Simulation summary

Mg$_3$NiO$_4$ (space group Pm$\bar{3}$m) (uniaxial [110] strain of +1.5%) was studied in HSE06, where its volume equals 9.3 Å³ per atom. ReSeTe (space group Pm) was studied in vdW-DF3-opt1, where its volume equals 23.1 Å³ per atom.